the hcp Ru(0001) / D022 Al3Hf(112) junction (listed from the bottom up, matched at 14:3 surface cells, strained by up to 2.9%, each crystal's close-packed rows turned from the last one's by 25°) was studied in r2SCAN + Landauer transport (remark: this method missed its lab check on sharp joins of pure metals; an idealized interface), where its specific resistance equals 2.37 fΩ m², its mean electron reflection probability (incident from the lower Ru) equals 84.1 %, its mean electron reflection probability (incident from the upper Al3Hf) equals 43.0 % and its Landauer conductance per area equals 0.2685 ×10¹⁵ S/m².
Within ωB97M-V//ωB97X-D3(BJ), the gas-phase dissociation TiCl3(OiPr)⁻ → TiCl3⁻ + OiPr (remark: not checked against measurements) is found to have a dissociation energy at 0 K of 4.17 eV.
Within r2SCAN+rVV10//rev-vdW-DF2, the reaction Mo(CO)* → Mo* + CO* on Mo/N-terminated β-Mo2N(001) (remark: the same calculation in rev-vdW-DF2 missed its lab check; an earlier saddle may be higher) is found to have an activation barrier from the adsorbed reactant of 0.58 eV.
a vacancy of Se beside a vacancy of Se in the same plane in free-standing monolayer 1T-HfSe2 was studied in HSE06 (remark: depends on the cell's size; not checked against measurements), where its binding energy (positive if they attract) (between neutral defects) equals -0.28 eV.
the gas-phase dissociation TiOF → TiO + F was studied in r2SCAN-D4//ωB97X-D3(BJ) (remark: not checked against measurements; an electronic state is unsure), where its bond dissociation energy at 0 K equals 5.84 eV.
the isolated neutral F–Ne diatomic system (lowest electronic state found, relative to the separate atoms) was studied in scalar-relativistic r2SCAN (remark: not checked against measurements), where its interaction energy (0.07 Å apart) equals 11651.8 eV, its interaction energy (0.1 Å apart) equals 6913.7 eV, its interaction energy (0.125 Å apart) equals 4847.2 eV, its interaction energy (0.15 Å apart) equals 3570.4 eV, its interaction energy (0.2 Å apart) equals 2156.6 eV and its interaction energy (0.25 Å apart) equals 1413.4 eV.
The reaction O-H* + BCl3 → O-BCl2* + HCl (first ligand exchange) on monoclinic ZrO₂(-111) ALD starting surface with 4.5 bridging hydroxyls (OH) per nm² (1.33 nm² cell) was studied in ωB97M-V//r2SCAN+rVV10 (remark: not checked against measurements; other bonds change too), where its reaction energy (from the separated reactants to the separated products) equals -2.58 eV, its reaction energy (from the separated reactants to the adsorbed products, before desorption) equals -3.01 eV and its desorption energy of the gaseous product equals 0.43 eV.
Within r2SCAN-D4//ωB97X-D3(BJ), the gas-phase reaction SiH₂Cl₂ + CH₃CH(CH₃)OH → SiH₂ClOCH(CH₃)₂ + HCl is found to have a reaction enthalpy at 298 K of -16.1 kJ/mol.
Within r2SCAN+rVV10, H2 adsorbed on bare TiC(100) surface (1.21 nm² cell) (remark: not checked against measurements) is found to have a molecular adsorption energy (negative if bound) of -0.16 eV.
Within HSE06-D3//r2SCAN+rVV10, atomic F adsorbed on diamond(100)-(2×1), with one H on each dimer atom (coverage 0.99 per nm², reacted: HF (with H from the surface, unbound)) (remark: not checked against measurements) is found to have a reactive adsorption energy from the gas (negative if exothermic) of -1.75 eV and a reactive adsorption energy (against half a free F2 molecule) of -0.98 eV.
B on Cu's site in Cu2O (space group Pn-3m) was studied in r2SCAN, where its Bader charge of the B atom (defect charge +2) equals 1.69 e, its Bader charge of the B atom (defect charge +1) equals 1.48 e and its Bader charge of the B atom (defect charge 0) equals 1.41 e.
Mo substituting for Sc at the Σ5 (210)[001] symmetric tilt grain boundary in L1_2-Al₃Sc (substituting on the most compressed Sc site, one solute atom per 1.12 nm²) was studied in r2SCAN (remark: not checked against measurements), where its segregation energy from a substitutional site in bulk Al3Sc (negative if bound) equals -0.42 eV.